Computed values

r2SCAN gives cubic PbVO3 [Pm-3m] (at 12 GPa) a density of states N(E) averaged over approximately E_F ± 0.2 eV of 0.283 states/eV per atom and a spin polarization around the Fermi energy of 98.98 %.

vdW-DF-C09 gives scacchite (MnCl2) [R-3m] (remark: not the ground state) an elastic stiffness constant C44 of 9.00 GPa, a maximum site-projected spin moment of 4.601 μB and a Voigt-Reuss-Hill Poisson ratio ν_VRH of 0.290.